Calculated properties

Task: estimate the TM result for Ni<sub>2</sub>GaS<sub>3</sub> in Cm.
Answer: density of states within about 0.4 eV of the Fermi level 0.511 states/eV per atom

Q: What does r²SCAN give for LaCoH<sub>5</sub> in Immm (at 8 GPa)?
A: The density of states within about 0.2 eV of the Fermi level is 0.098 states/eV per atom.

Q: What does r²SCAN give for Nb<sub>3</sub>Mo<sub>2</sub>Ru in Cmmm (+0.75% biaxial strain in the (001) plane)?
A: The volume is 17 Å³ per atom.

Task: estimate the r²SCAN result for MgPtNiIn in F-43m (+2% uniaxial strain along [111], other dimensions held).
Answer: density of states within about 0.2 eV of the Fermi level 0.512 states/eV per atom, mean Fermi velocity 6.706 10⁵ m/s, energy relative to the unstrained cell 4.074 meV/atom and uniaxial stress, positive in tension 4.222 GPa

Task: estimate the HSE06 result for InAlPSb in P2<sub>1</sub>/m.
Answer: volume 23 Å³ per atom

Q: What does PET-OMat-S (machine-learned potential) give for CoNi<sub>5</sub> in P4/mmm (+1.5% biaxial strain in the (001) plane, other dimensions held)?
A: The energy relative to the unstrained cell is 6.292 meV/atom and the mean in-plane stress, positive in tension is 5.966 GPa.

Q: What does MACE-MPA-0 (machine-learned potential) give for Hf<sub>4</sub>Zr<sub>2</sub>GaBi<sub>2</sub> in Amm2?
A: The energy of formation is -0.3 eV per atom.

Task: estimate the PBEsol+DMFT result for NbSn4 in I-42m.
Answer: largest lasting moment of a d shell in the paramagnet 0.145 μB, largest instantaneous moment of a d shell 1.768 μB and mass enhancement of the quasiparticles 1.056

Task: estimate the r²SCAN+rVV10 result for BaCd<sub>2</sub> in Imma.
Answer: energy of formation -0.4 eV per atom

Q: What does rev-vdW-DF2 give for SiSb<sub>4</sub>Te<sub>7</sub> in P-3m1 (remark: doubtful: the gap is so narrow that the bands may be crossed or inverted)?
A: The theoretical band gap is 0.1 eV.

Task: estimate the r²SCAN result for Ga<sub>3</sub>B<sub>3</sub>As<sub>4</sub>Sb<sub>2</sub> in P3m1.
Answer: volume 20 Å³ per atom

Task: estimate the PBEsol result for GaB2P3 in Imm2.
Answer: longitudinal speed of sound in a polycrystal 8.635 km/s, transverse speed of sound in a polycrystal 5.351 km/s and elastic Debye temperature 729.3 K

Q: What does HSE06 give for Cs2TiF2Cl4 in C2/m?
A: The theoretical band gap is 3.6 eV.

Q: What does SevenNet-l3i5 (machine-learned potential) give for Y<sub>3</sub>SnN in Pm-3m?
A: The lowest optical phonon at the zone centre (negative if imaginary) is 92.79 cm⁻¹.

Q: What does vdW-DF-C09 give for BaIrGeO<sub>6</sub> in P312 (+2% biaxial strain in the (0001) plane)?
A: The net moment is 0.2 μB per atom.

Q: What does PBEsol give for CsKOsO<sub>4</sub> in I-4?
A: The theoretical band gap is 1.3 eV.

Task: estimate the PBEsol result for Rb<sub>2</sub>NaTa<sub>3</sub>O<sub>9</sub> in P-3m1 (remark: without LO-TO splitting).
Answer: top optical phonon 887 cm⁻¹

Q: What does r²SCAN give for CaCoNiGe<sub>2</sub> in I-4m2?
A: The theoretical band gap is 0.0 eV.

Q: What does HSE06 give for silver aluminium sulfide in Pna2<sub>1</sub>?
A: The longest distance from Ag to its first shell of neighbours is 2.595 Å.

Task: estimate the PBEsol result for BaP<sub>3</sub> in P2<sub>1</sub>/c.
Answer: mean electron mass 0.68 electron masses

Task: estimate the r²SCAN result for W4Ag in I4/m.
Answer: density of states within about 0.2 eV of the Fermi level 0.724 states/eV per atom, shear modulus (Hill average) 81.60 GPa, Young's modulus (Hill average) 221.8 GPa, elastic constant C11 370.9 GPa, elastic constant C12 172.7 GPa and elastic constant C13 225.2 GPa

Task: estimate the LDA result for SbO2IF8 in P21/c (remark: without LO-TO splitting).
Answer: top optical phonon 705 cm⁻¹

Q: What does PET-OMat-S (machine-learned potential) give for Heusler MnCo<sub>2</sub>Si in Fm-3m (-1.6% biaxial strain in the (001) plane)?
A: The energy relative to the unstrained cell is 4.084 meV/atom and the mean in-plane stress, positive in tension is -3.461 GPa.

Q: What does BLYP give for Ru<sub>4</sub>IrCoSi<sub>2</sub> in P-4m2 (remark: doubtful: it includes the strain energy of another functional's geometry)?
A: The energy of formation is 0.1 eV per atom.

Task: estimate the HSE06 result for AgCd<sub>2</sub>AlSe<sub>4</sub> in P1 (P1 order with 50% unlike pairs).
Answer: energy relative to the Cm order 0.612 meV/atom

Task: estimate the r²SCAN result for Mn<sub>2</sub>Au<sub>5</sub>Si in Pbam.
Answer: energy of formation -0.1 eV per atom

Task: estimate the SOGGA result for CaYAu<sub>2</sub>Sn<sub>2</sub> in P-3m1 (on the lattice of CaYCu2Sn2).
Answer: density of states within about 0.2 eV of the Fermi level 0.427 states/eV per atom

Task: estimate the revPBE0 result for NiPbF<sub>6</sub> in R-3.
Answer: largest spin moment on one atom 1.793 μB

Q: What does SevenNet-0 (machine-learned potential) give for Sr<sub>2</sub>La<sub>2</sub>NiW<sub>2</sub>O<sub>12</sub> in R-3m (at 20 GPa)?
A: The volume is 11 Å³ per atom.

Q: What does PBEsol give for Mn3Nb2Ru3 in Cmmm?
A: The net moment is 0.9 μB per atom.

Task: estimate the r²SCAN+rVV10 result for Pt10GaPb in Pmmm.
Answer: density of states within about 0.4 eV of the Fermi level 0.756 states/eV per atom

Task: estimate the PBEsol+DMFT result for Co2Mg3 in P-3m1 (on the lattice of Co2In3).
Answer: largest lasting moment of a d shell in the paramagnet 0.573 μB, largest instantaneous moment of a d shell 1.378 μB and mass enhancement of the quasiparticles 2.048